Simulation summary

## tetragonal In2SbBi in I-42d
r²SCAN results
lowest optical phonon at the zone centre (negative if imaginary): 30.27 cm⁻¹

## hexagonal Zr4GaGeC2 in P-6m2
MS-B86bl results
density of states within about 0.2 eV of the Fermi level: 0.334 states/eV per atom